DFT results

Calculations on N substituting for O (N_{O}) in Cs₂WO₂F₄ (space group #12) (1 in 8) with r2SCAN yield a lattice parameter a of 11.13 Å, a lattice parameter b of 6.276 Å, a lattice parameter c of 4.986 Å, a mean dopant–nearest-neighbour distance of 1.820 Å and a lattice volume change on a per-atom basis of 1.099 %.
Calculations on O substituting for F (O_{F}) (site 1 of 2) in Ba₂CdSe₂F₂ (space group #115) (1 in 8) with r2SCAN yield a lattice parameter a of 4.282 Å, a lattice parameter c of 9.697 Å, an avg. dopant–NN distance (4 neighbors) of 2.495 Å and a lattice volume change on a per-atom basis of 1.145 %.
With r2SCAN, we obtain for Pb substituting for Ga in TaZn2Ga4 (space group I4/mmm) (1 in 16) a lattice parameter a of 5.587 Å, a lattice parameter c of 7.716 Å, an avg. dopant–NN distance (10 neighbors) of 2.916 Å and a lattice volume change on a per-atom basis of 2.940 %.
Calculations on In substituting for Si (In_{Si}) in Zr₂Ti₂GeSi (space group #99) (1 in 4) with r2SCAN yield a lattice parameter a of 3.845 Å, a lattice parameter c of 7.427 Å, an avg. dopant–NN distance (9 neighbors) of 2.855 Å and a lattice volume change on a per-atom basis of 2.360 %.
With PBEsol, we obtain for YNiCu (space group #51) a lattice parameter a of 4.006 Å, a lattice parameter b of 3.626 Å and a lattice parameter c of 7.104 Å.
With r2SCAN, we obtain for LaRuIn (space group #157) a lattice parameter a of 7.496 Å and a lattice parameter c of 4.242 Å.
Calculations on Li₆Nb₂PO₆ (space group #1) (middle pair) with r2SCAN yield a lattice parameter a of 6.174 Å, a lattice parameter b of 6.799 Å, a lattice parameter c of 8.880 Å and a shortest P–P distance of 3.633 Å.
Calculations on Na substituting for Mg (Na_{Mg}) in LiNbO3-type MgTiO₃ (1 in 8) with r2SCAN yield a lattice parameter a of 5.100 Å, a lattice parameter c of 13.75 Å, an avg. dopant–NN distance (6 neighbors) of 2.280 Å and a lattice volume change on a per-atom basis of 1.280 %.
Calculations on Cd substituting for In (Cd_{In}) in In₂MnTeO₈ (space group #65) (1 in 4) with r2SCAN yield a lattice parameter a of 6.609 Å, a lattice parameter b of 6.938 Å, a lattice parameter c of 6.180 Å, an avg. dopant–NN distance (6 neighbors) of 2.201 Å and a lattice volume change on a per-atom basis of 0.884 %.
With r2SCAN, we obtain for Hf substituting for Zr (Hf_{Zr}) in ScZrCoZn (space group #216) (25% Hf) a lattice parameter a of 6.448 Å, an avg. dopant–NN distance (8 neighbors) of 2.769 Å and a lattice volume change on a per-atom basis of -0.489 %.
Calculations on Sn₂ZrF₈ (space group #12) with rVV10 yield a lattice parameter a of 10.38 Å, a lattice parameter b of 7.701 Å and a lattice parameter c of 4.976 Å.
Calculations on tetragonal double perovskite Ba₂YTaO₆ with HSE06 yield a lattice parameter a of 5.952 Å, a lattice parameter c of 8.466 Å, a density of 7.091 g/cm^3, a mean nearest-neighbor separation of 2.185 Å and a separation of the closest pair of atoms of 1.993 Å.
With HSE06, we obtain for Sr9Sn3O2 (space group P-3m1) a lattice parameter a of 7.392 Å and a lattice parameter c of 9.060 Å.
Calculations on Ca2Ir2GaSi (space group P4mm) with r2SCAN yield a lattice parameter a of 4.199 Å and a lattice parameter c of 6.931 Å.
With PBEsol, we obtain for chalcopyrite AgGaS2 (space group I-42d) a lattice parameter a of 5.650 Å, a lattice parameter c of 10.49 Å, a density of 4.796 g/cm^3, a mean nearest-neighbor separation of 2.340 Å and a separation of the closest pair of atoms of 2.287 Å. When AgGaS2 (I-42d) is measured, a = 5.755, c = 10.28 Å (chalcopyrite, 298 K) and the density is 4.72 g/cm³ (chalcopyrite, X-ray).
With r2SCAN, we obtain for Cu substituting for Ti (Cu_{Ti}) in rhombohedral BaTiO₃ (1 in 9) a lattice parameter a of 5.669 Å, a lattice parameter c of 6.966 Å, an avg. dopant–NN distance (6 neighbors) of 2.055 Å and a lattice volume change on a per-atom basis of -0.781 %.